We ran r2SCAN on a bismuth-on-germanium substitution (Bi$_{\mathrm{Ge}}$) in Si$_{3}$C$_{2}$Ge (P2) (substituted fraction x = 1/4) and found that its average DOS within approximately ±0.4 eV of the Fermi level is 0.080 states/eV per atom.